Within DFT-PBEsol, antimony at the silicon position (SbSi) (site 5 of 6) in Si6C5Ge (Cm, monoclinic) (16.7% Sb) is found to have a density of states within about 0.4 eV of the Fermi level of 0.208 states/eV per atom.
Within DFT-PBE, titanium at the hafnium position (TiHf) in Cu3Au-type HfRh3 (1 in 8) is found to have a density of states within about 0.4 eV of the Fermi level of 0.907 states/eV per atom.
Within DFT (r2SCAN), CuAl7 (P2/m, monoclinic) is found to have a density of states within about 0.4 eV of the Fermi level of 0.362 states/eV per atom.
Zr2Hf4C5N (C2) was studied in DFT (r2SCAN), where its density of states within about 0.4 eV of the Fermi level equals 0.140 states/eV per atom and its energy of mixing from ZrHf2N3 and ZrHf2C3 in the Immm structure equals -45.97 meV/atom.
Within DFT-PBEsol, Zr6CoInSb (P-62m, hexagonal) is found to have a density of states within about 0.4 eV of the Fermi level of 0.984 states/eV per atom.
Within DFT (LDA), TiPt2PdSi4 (Pm) is found to have a density of states within about 0.4 eV of the Fermi level of 0.503 states/eV per atom.
Within optB86b-vdW, copper at the germanium position (CuGe) in Co3NiGeSi3 (R3, rhombohedral) (1 in 4) is found to have a density of states within about 0.4 eV of the Fermi level of 0.339 states/eV per atom.
A neutral hafnium interstitial (Hf_i) in Hf2SSe2Te (P3m1, trigonal) (under +1.2% of biaxial strain in the (0001) plane (on the ordered crystal's own axes), 24-atom cell) was studied in DFT-PBE, where its density of states within about 0.4 eV of the Fermi level equals 0.310 states/eV per atom.